DFT results

CMg₆SiTe₂ [Fm3̄m] by LDA (remark: doubtful) => mean clamped-ion dielectric constant 13.40, mean long-wavelength refractive index 3.660
Co₃Ni₂ [R3̄m], (112̄0) facet, thickness t = 7.3 Å by GGA-PBEsol => magnetic moment 1.29 μB per atom